DFT results

Compound & Space group & Case & Functional & Remark & Result \\
\hline
monoclinic aluminum orthovanadate (AlVO4) & P2/c, #13 & neutral Li interstitial, 24 atoms/cell & mBJ & - & total spin magnetic moment of the cell 1 μ_B; highest spin magnetic moment among all atomic sites 0.878 μ_B \\
monoclinic Al3 Ga1 N3 P1 & Cm, #8 & Si substituting for Ga, substitution level 1/4 & DFT (PBEsol) & - & substitution energy E_sub 0.8 eV \\
tetragonal Ni2 Sn1 Zr2(100) surface & P42/mnm, #136 & 3.5 Å thick & SOGGA & - & work function 3.7 eV \\
cubic Ag1 Cl6 Rb2 Rh1(110) surface & Fm-3m, #225 & 10.5 Å thick & HSE12s & - & ionization energy 7.4 eV \\
Nb2VAu & P4/mmm & (110) surface, 6.8 Å film & DFT (PBEsol) & - & DOS near EF (about ±0.2 eV) 0.920 states/eV per atom \\
trigonal barium zincate (BaZnO2) & P3121, #152 & - & rMGGAC & - & calculated energy gap 3.1 eV \\
monoclinic Al3 As6 B1 In2 & Cm, #8 & neutral Al-on-In antisite (site 2 of 2), 36 atoms/cell & r2SCAN meta-GGA & - & calculated maximum gap around the Fermi energy 0.794 eV; calculated highest occupied to lowest unoccupied eigenvalue gap 0.794 eV \\
hexagonal Mo2 Se8 Ta1 W1 & P-6m2, #187 & - & rev-vdW-DF2 & - & DOS near EF (about ±0.4 eV) 0.231 states/eV per atom \\
NiPS & Pca21 & - & DFT (PBEsol) & - & lowest q = 0 optical phonon frequency ν_opt (minus sign if imaginary) 145.4 cm^-1 \\
monoclinic Ag2 Ca2 Zn1 & C2/m, #12 & - & PET-OMat-S (machine-learned potential) & - & volume 24 Å^3/atom \\
Ti4C2PSe & P-6m2 & - & DFT (PBEsol) & - & lowest q = 0 optical phonon frequency ν_opt (minus sign if imaginary) 151.5 cm^-1 \\
monoclinic Ca2 Hf3 O8(100) surface & C2/m, #12 & 10.5 Å thick & HSE06 hybrid DFT & doubtful: it includes the strain energy of another functional's geometry & surface formation energy 0.8 J/m² \\
tetragonal calcium silicon nitride (CaSiN2) & I-42d, #122 & Sb substituting for Si, substitution level 1/16 & HSE06 hybrid DFT & - & substitution energy E_sub 6.6 eV \\
tetragonal In2 Ni1 Te4 & I-4, #82 & - & HSE06 hybrid DFT & - & DOS near EF (about ±0.4 eV) 0.569 states/eV per atom \\
Ba2IrO4 & I4/mmm & - & r2SCAN meta-GGA & - & DOS near EF (about ±0.2 eV) 0.504 states/eV per atom \\
tetragonal Al8 Si1(101) surface & I4/mmm, #139 & 3.6 Å thick & HSE12 & - & work function 4.5 eV \\